{"formula": "Rb3Au3Sb2", "sg": "R-3m", "case": "(0001) slab", "xc": "r²SCAN+rVV10", "electron affinity χ from a semilocal functional [eV]": 1.65, "semilocal ionisation potential IP = E_vac − E_V [eV]": 2.92}
{"formula": "S in Al36Ga10B2N48 at −1% strain", "xc": "HSE (32% exact exchange)", "excess energy over the unstrained binary constituents [meV per cation]": 92}
{"formula": "TlPb2BrCl6", "sg": "C2/m", "xc": "r²SCAN+rVV10", "net magnetization [μB per atom]": 0.00}
{"formula": "ZrPdAu", "sg": "P4/mmm", "xc": "r²SCAN+rVV10", "decomposition energy ΔE_d (compound minus competing phases) [meV atom⁻¹]": 23, "density of states at the Fermi energy [per eV per atom]": 0.43}